At the hybrid DFT (HSE06) level, Pb2Fe2OS2F2 in I4/mmm shows a largest single-site spin moment (m_max) of 3.485 μB.
According to GFN1-xTB (tight binding), Sn3GeSi in R3m (+3.6% shear strain between [1-100] and [0001]) (remark: without LO-TO splitting) has a top zone-centre optical mode of 374 cm-1.
At the HSE12+SOC level, ordered In0.25Ga0.75P0.25Sb0.75 in P3m1 (ε_[0001] = -1%, uniaxial) shows a calculated band gap Eg of 0.3 eV.
According to DFT-PBEsol, beta-CuCNS in R3m has an E_form of 0.1 eV/atom.